DFT results

PBEsol on rescaled r2SCAN geometries gives a freestanding 1.32-nm-thick (0001)-oriented thin film of NbSi2 [No. 180] (6-layer slab) (remark: not checked against measurements) an energy per atom relative to the bulk crystal at 0 K of 0.344 eV per atom and an energy relative to bulk, normalised to the nominal surface area (T = 0 K) of 2.50 J/m2.

PBEsol on rescaled r2SCAN geometries gives a freestanding 0.68-nm-thick (111)-oriented thin film of ScAl [No. 221] (7 atomic planes, top and bottom surfaces terminated by aluminum) (remark: not checked against measurements) an E − E_bulk per atom (0 K, μ of excess atoms set to that of metallic Al) of 0.574 eV per atom and an excess energy normalised by nominal surface area (T = 0 K, extra atoms referred to aluminum metal) of 1.66 J/m2.

r²SCAN predicts that a freestanding 1.41-nm-thick (112)-oriented thin film of Al3Hf [No. 139] (D0₂₂ (tI8) structure, thickness 6 atomic layers) (remark: not checked against measurements) has an energy per atom relative to the bulk crystal at 0 K of 0.247 eV per atom and an energy relative to bulk, normalised to the nominal surface area (T = 0 K) of 1.64 J/m2.

r²SCAN gives a freestanding [001]-oriented nanowire, 0.63 nm in diameter, of Pt2Si [No. 139] (Pt8Si4 per period, 12 atoms in total) (remark: not checked against measurements) an energy per atom relative to the bulk crystal at 0 K of 1.176 eV per atom and an energy relative to bulk, normalised to the nominal surface area (T = 0 K) of 1.92 J/m2.

r²SCAN gives a free-standing 1.83 nm thick (112) film of Al3Ti [I4/mmm] (D022 structure, 8 atomic layers) (remark: not checked against measurements; magnetic here, unlike the bulk, perhaps spuriously) an energy per atom relative to the bulk crystal at 0 K of 0.173 eV per atom and an energy relative to bulk, normalised to the nominal surface area (T = 0 K) of 1.62 J/m2.